First-principles data

Formula  Symmetry  Case  Theory  Remark  Result
AuSnAs  C2  -  LAK  doubtful: it includes the strain energy of another functional's geometry  energy of formation -0.1 eV per atom
Mn₂AuC  R3̄m  -  PBEsol+DMFT  -  largest lasting moment of a d shell in the paramagnet 2.010 μB; largest instantaneous moment of a d shell 2.660 μB
TaV₂W₃(110) surface  P4/mmm  slab thickness = 8.8 Å  DFT-PBEsol  -  density of states within about 0.2 eV of the Fermi level 0.886 states/eV per atom
KAs₂  C2/m  point defect Ba_K, 1 out of 12  rSCAN  doubtful: it includes the strain energy of another functional's geometry  substitution energy -0.3 eV
RbKSb2S4  C2  Sn substituting for Sb (site 2 of 2), 1 in 8  DD-r2SCANH  -  calculated gap between filled and empty levels 1.929 eV; net spin moment of the cell 1 μB; largest spin moment on one atom 0.258 μB
KNaPdS2  Cmc21  -  DFT-PBEsol  doubtful  hole mass (harmonic mean over directions) 2.187 m_e
Hf₂FeIr  Fm3̄m  point defect Ti_Hf, 1 out of 16  DFT (r2SCAN)  doubtful  substitution energy 0.2 eV
IrWO5  Amm2  N substituting for O (next to 2 W), 5% N  DFT-PBEsol  -  density of states within about 0.4 eV of the Fermi level 0.254 states/eV per atom